Simulation summary

Crystal  Symmetry  Case  Method  Result
Ca7Pt3  P63mc  -  r2SCAN  cell volume per atom 28.6 Å^3/atom
scandium zirconium nitride (Sc3Zr4N8)  C2/m  (20-1) surface  r2SCAN  specific surface energy 1.32 J m-2